DFT results

With LDA, we obtain for planar-constrained hexagonal h-Al0.83Sc0.17N with 12.5% of the cations replaced by In (relaxed lattice parameters and positions (zero stress), one Al34Sc8In6N48 SQS, no configurational averaging) (remark: the same calculation in HSE06 missed its lab check) a calculated bandgap (counting any defect levels) of 2.22 eV.
With HSE06 on r2SCAN+rVV10 geometries, we obtain for the 180° ferroelectric domain wall parallel to (010) in the polar orthorhombic (Pca2_1) phase of HfO2 (with the tetragonal pattern reversed and the polar layers in register, which is locally Pbca, strained across the polar axis by +3% along a and 0% along b) (remark: not checked against measurements) a calculated bandgap (of a single domain, on the supercell's k-mesh) of 6.12 eV, a calculated bandgap (with the walls, on the supercell's k-mesh) of 5.99 eV, a VBM position relative to the single-domain VBM of -0.01 eV and an Ec − Ec(single domain) of -0.14 eV.
With HSE06 on r2SCAN+rVV10 geometries, we obtain for HfO2:Ce (Pca2₁, Ce on 6.25% of cation sites) (uniform switching with polar-spacer interchange, (111) film, ε_biax = -3%, one quasirandom Hf30Ce2O64 cell) a calculated bandgap (at the transition state) of 4.18 eV.
With PBEsol, we obtain for antipolar orthorhombic (Pbca) HfO2 doped with 3.12 cat.% Mg, charge-compensated by oxygen vacancies on 1.56% of the O sites (in-plane cell vectors of the polar phase's (001) plane scaled by +1% biaxial strain, own orientation of lowest energy, one special quasi-random Hf31MgO63 cell) (remark: not checked against measurements) a calculated bandgap (counting any defect levels) of 3.91 eV.
With HSE06 on r2SCAN+rVV10 geometries, we obtain for the P21/c monoclinic phase of ZrO2 with Al dopants on 12.5% of cation sites and Ta co-dopants on 12.5% (relaxed lattice parameters and positions (zero stress), one Zr24Al4Ta4O64 SQS, no configurational averaging) (remark: not checked against measurements) a calculated bandgap (counting any defect levels) of 4.92 eV.
Calculations on CaHfO3 with the perovskite structure ((111) film, -2% epitaxial strain, P21/c structure) with HSE06 on r2SCAN+rVV10 geometries (remark: not checked against measurements) yield a calculated bandgap of 6.11 eV.
Calculations on baddeleyite-type TiO2 with 5 Zr for Ti in 8 formula units (SG P1, 1 SQS cell, unstressed) with HSE06 on r2SCAN+rVV10 geometries (remark: not checked against measurements; the baddeleyite-type cell's phonons weren't tested) yield a calculated bandgap of 4.62 eV.
Calculations on monoclinic (P21/c) ZrO2 with Ta on 12.5% of the cation sites and N on 6.25% of the anion sites (stress-free, one quasi-random Zr28Ta4O60N4 cell) with r2SCAN+rVV10 (remark: not checked against measurements) yield a calculated bandgap (counting any defect levels) of 3.48 eV.